DFT results

One impact of a neutral 5 eV F atom on clean (0001) surface of ruthenium (at normal incidence, aiming point 0.1 Å from the highest Ru atom, line of incidence 0.10 Å from surface Ru and 1.48 Å from Ru at a depth of 2.0 Å, substrate at 0 K) was studied in r2SCAN molecular dynamics (remark: not checked against measurements; one trajectory, not a mean), where its outgoing angle of the reflected fluorine atom with respect to the surface normal equals 15 ° and its lab-frame scattering angle of reflected F w.r.t. its incident direction equals 165 °.